Calculated properties

Crystal & Space group & System & Theory & Remark & Result \\
\hline
Sc$_{3}$La & Cmmm & - & DFT-PBEsol & - & DOS near E$_{F}$ (about ±0.2 eV) 1.380 states/eV per atom; Hill-averaged shear modulus G$_{H}$ 30.27 GPa; Young's modulus (Voigt–Reuss–Hill average) 74.43 GPa; orientationally averaged unscreened plasma frequency 3.188 eV; ⟨ρλ⟩ (orientational average) 13.39 10⁻¹⁶ Ω m²; ν (Hill average) 0.229 \\
In$_{3}$As$_{2}$Sb & P3m1 & - & DFT-r2SCAN & - & lowest zone-centre optic mode frequency (negative when imaginary) 34.69 cm^-1; κ$_{l}$,avg (300 K) 12.73 W/(m K); in-plane (⊥ c) lattice thermal conductivity at 300 K 13.05 W/(m K); κ$_{ph}$ ∥ c at 300 K 12.10 W/(m K); isotopically pure lattice thermal conductivity κ$_{pure}$ at 300 K, averaged over x, y and z 12.78 W/(m K) \\
KCsS$_{2}$ & Imm2 & - & DFT-PBEsol & without LO-TO splitting & highest-frequency Γ mode without LO–TO splitting 483 cm^-1 \\
2H-SiC & P63mc & +3.6% shear strain between [11-20] and [1-100] & optB88-vdW & - & E$_{strained}$ − E$_{unstrained}$ 8.527 meV/atom; shearing stress 7.075 GPa \\
Cd$_{2}$SeTe & P3m1 & - & DFT (LDA) & - & atomic volume 30 Å³/atom \\
FeCN$_{2}$ & P-6m2 & - & PBEsol+SOC & - & DOS near E$_{F}$ (about ±0.4 eV) 0.492 states/eV per atom; maximum spin magnetic moment on a single atom 3.278 Bohr magnetons; magnitude of the largest atomic orbital magnetic moment 0.057 Bohr magnetons \\
Sn$_{2}$Ca & P-3m1 & +1.5% [11-20] uniaxial strain & DFT-r2SCAN & - & mean transverse normal strain -0.568 % \\
MoWS$_{4}$ & P-6m2 & - & PBEsol+DMFT & - & largest persistent d-electron local moment in the paramagnet 0.059 Bohr magnetons; highest instantaneous on-site magnetic moment of the d electrons 1.725 Bohr magnetons \\
La3NiAl5 & P-62m & - & SevenNet-0 (machine-learned potential) & - & K$_{0}$ 62 GPa \\
HfNbO4 & I4_1md & - & DFT (LDA) & - & DOS near E$_{F}$ (about ±0.4 eV) 0.512 states/eV per atom \\
CoInSn4 & P4/mmm & - & DFT (LDA) & - & formation energy from the elements 0.0 eV/atom \\
Al$_{3}$In$_{2}$Sc$_{2}$N$_{7}$ & R3m & - & DFT-PBEsol & - & elastic tensor component C$_{13}$ 94.46 GPa; elastic tensor component C$_{33}$ 476.2 GPa; elastic tensor component C$_{44}$ 127.6 GPa; ν (Hill average) 0.236; polycrystalline longitudinal sound velocity 8.410 km/s; shear sound speed (polycrystalline) 4.943 km/s \\
Al$_{4}$PAs$_{3}$ & P-4m2 & under biaxial strain of +1% in the (001) plane & PET-MAD-S 1.6+D3(BJ) (machine-learned potential) & - & atomic volume 22 Å³/atom \\
YLi$_{2}$SbTe$_{4}$ & P2/m & - & r2SCAN+D3(BJ)-ATM & doubtful: it includes the strain energy of another functional's geometry & formation energy from the elements -1.0 eV/atom \\
Ba2TiMnSe6 & P-3m1 & +2.25% biaxial strain in the (0001) plane & DFT-r2SCAN & not the ground state & perpendicular strain ε$_{⊥}$ along the (0001) normal -0.930 % \\
NaGeP & R3m & - & PBE0 & - & calculated minimum direct band gap 2.925 eV \\